α-cristobalite SiO2(101) surface with 4.9 single silanol groups/nm², reaction O-Si(SiCl3)Cl2* + NH3 → O-SiCl2(NH2)* + SiHCl3 (co-reactant's ligand exchange; following O-H* + Si2Cl6 → O-Si(SiCl3)Cl2* + HCl; the grafted Si is bonded to one O of the surface; SiCl3 = trichlorosilyl), periodic cell with a 1.63 nm² cross section | r2SCAN+rVV10 | d(Si–N) of the new bond in the product 1.68 Å
H-terminated InN(0001) apart from the reaction site, reaction SiH4(g) + NH2* → NH(SiH3)* + H2(g) (exchange with a surface group; the molecule's Si atom gives one of its own H atoms to the leaving group, and takes the surface's) at a surface In atom, three-quarters of the surface atoms H-terminated, an adjacent In among them, A = 1.30 nm² per cell | r2SCAN+rVV10 (remark: the surface rearranged as it relaxed) | d(Si-N) of the new bond, product 1.69 Å | d(Si-H) of the new bond, product 1.48 Å
β-phase Si3N4(0001) with surface group densities of 6.0 nm⁻² (NH2) and 6.0 nm⁻² (NH), reaction N-SiH2(NHtBu)* + NH2 → N-SiH2(NH2)* + NHtBu (ligand's substitution by a radical; following N-H* + SiH2(NHtBu)2 → N-SiH2(NHtBu)* + tBuNH2; the grafted Si is bonded to one NH of the surface), 1.50 nm² slab cell | r2SCAN+rVV10 | d(Si-N) of the new bond, product 1.73 Å